Calculated properties

DFT-PBE run on silicon (Si) finished: B_0 = 89 GPa [lab value: bulk modulus = 97.7 GPa (diamond, 0 K)]
PET-MAD-S 1.6 (machine-learned potential) run on Pb5C4Ge (R3m) finished: B_0 = 68 GPa
PBE+D3(BJ) run on 4H-tin diselenide finished: B_0 = 34 GPa
r2SCAN+D4 run on MgHgSe2 (P3m1) finished: B_0 = 51 GPa